Computed values

We ran PET-OMAD-S (machine-learned potential) on a W dopant on a Zr site (W_Zr) in ZrTe (P6̄m2, No. 187) (1/18 substitution) and found that its energy of substitution is 4.15 eV. We ran DFT (r2SCAN) on a Cd dopant on a Zn site (Cd_Zn) in Zn₂Si₃O₈ (C2/m, No. 12) (1/6 substitution) and found that its energy of substitution is 1.62 eV. We ran PET-OMat-S (machine-learned potential) on Zr substituting for Y in Y2MnIr4Si3 (P-4m2) (1 in 8) (remark: not the ground state) and found that its energy of substitution is 0.74 eV. We ran hybrid DFT (HSE06) on a Se dopant on an O site (Se_O) in antiperovskite Sr₃GeO (Pnma, No. 62) (1/8 substitution) (remark: doubtful: it includes the strain energy of another functional's geometry) and found that its energy of substitution is 2.84 eV. We ran vdW-DF3-opt1 on a Be dopant on a Cu site (Be_Cu) in tetra-auricupride (AuCu) (1/16 substitution) (remark: doubtful: it includes the strain energy of another functional's geometry) and found that its energy of substitution is -0.12 eV. When a Li dopant on a Zn site (Li_Zn) in TiZnIn₂ (P4/mmm, No. 123) (1/8 substitution) is calculated with DFT (PBEsol), the energy of substitution is -0.55 eV. We ran MACE-MPA-0 (machine-learned potential) on a Cl dopant on a Br site (Cl_Br) in TiOBr (Pmmn, No. 59) (1/8 substitution) (remark: doubtful: it includes the strain energy of another functional's geometry) and found that its energy of substitution is -0.46 eV. We ran PET-OMAD-S (machine-learned potential) on a Se dopant on an As site (Se_As) (next to 4 In) in ordered In₀.₇₅Al₀.₂₅P₀.₅As₀.₅ (P3m1, No. 156) (1/8 substitution) and found that its energy of substitution is -0.53 eV. When a P dopant on a Se site (P_Se) (site 2 of 4) in ordered ZnS₀.₅Se₀.₅ (Pm, No. 6) (1/8 substitution) is calculated with DFT (LDA) (remark: doubtful: it includes the strain energy of another functional's geometry), the energy of substitution is 1.83 eV. When a Re dopant on a Mn site (Re_Mn) in NaMnO₄ (P2₁/c, No. 14) (1/4 substitution) is calculated with hybrid DFT (HSE06) (remark: doubtful), the energy of substitution is -4.86 eV. We ran DFT (r2SCAN) on a Bi dopant on a Se site (Bi_Se) (next to 1 Ca, 4 Mg and 1 Mn) in CaMg₂MnSe₄ (Fmmm, No. 69) (1/16 substitution) and found that its energy of substitution is 3.54 eV. When a K dopant on a Sr site (K_Sr) in SrPdF₄ (I4/mcm, No. 140) (1/4 substitution) is calculated with PET-OMat-S (machine-learned potential), the energy of substitution is 4.20 eV. When an In dopant on a Pt site (In_Pt) (next to 3 S and 3 Se) in a sheet of VPt₃S₄Se₄ (1/9 substitution) is calculated with PET-OMat-S (machine-learned potential), the energy of substitution is 0.12 eV. We ran r²SCAN+rVV10 on a Mn dopant on an Ag site (Mn_Ag) in Na₂AgSbCl₆ (R3, No. 146) (1/4 substitution) (remark: doubtful: it includes the strain energy of another functional's geometry) and found that its energy of substitution is -0.43 eV. We ran MACE-MPA-0 (machine-learned potential) on Bi substituting for Sn (4-fold site) in La2Rh4GaSn3 (C222) (1 in 9) and found that its energy of substitution is 0.60 eV. When Te substituting for Cl (site 4 of 4) in Li3CuCl4 (R3m) (1 in 16) is calculated with DFT (PBEsol), the energy of substitution is 3.35 eV.